First-principles data

Compound  Case  Theory  Harmonic vibrational frequency (64-site supercell, single k-point) [cm-1]
Si  N_{i}–C_{Si}, charge +1, Cs symmetry, local vibrational mode: the 2nd highest of 5  PBEsol at r2SCAN's lattice  765